We ran r²SCAN on Sc4Ni2PtZn [R-3m] and found that its mean Bader charge (Sc) is 1.54 e, its mean Bader charge (Ni) is -1.35 e, its mean Bader charge (Pt) is -2.25 e and its mean Bader charge (Zn) is -1.21 e.